Computed values

According to r2SCAN, at 0 K, by one route, hexagonal BaFe2O4 (barium monoferrite) in P63 has a Ps of 0.8 μC cm⁻².

At the r2SCAN, at 0 K, by one route level, 2H-aluminum nitride shows a Ps of 134.6 μC cm⁻². Experiment gives it a spontaneous polarisation of 5.5 μC/cm² (wurtzite, along c, magnitude, from stacking fault potential, uncertainty 0.032, electron holography).